Calculated properties

tetragonal PbTiO3, point defect Au_Ti, 1-in-8 replacement
functional: r²SCAN+rVV10
remark: doubtful: it relaxed to a cell whose proportions differ from the given one's by over 8%
cell spin magnetic moment: 1 μ_B
highest spin magnetic moment among all atomic sites: 0.407 μ_B

YAlGeO5 (Pbam), Bi substituting for Ge, 1 in 4
functional: AM05
remark: doubtful
cell spin magnetic moment: 0.499 μ_B
highest spin magnetic moment among all atomic sites: 0.092 μ_B

MgSn4ZnO6, point defect V_Sn× (site 1 of 4) in a sheet, 36 atoms per supercell
functional: DFT-PBEsol
cell spin magnetic moment: 2 μ_B
highest spin magnetic moment among all atomic sites: 0.107 μ_B

La2Y2Sc2O9 (Cm, #8), point defect Ti_Y (5-fold site), 1-in-4 replacement
functional: DFT-PBEsol
cell spin magnetic moment: 1 μ_B
highest spin magnetic moment among all atomic sites: 0.107 μ_B